DFT results

crystal; space group; system; functional; Bader charge of C (ground state) [e]
α-quartz silica; P3₂21, no. 154; C(O)-S(O) associate, charge 0, atom: C with 1 S at 1.78 Å and 2 Si at 1.79 Å, part of the defect; r2SCAN meta-GGA; -1.80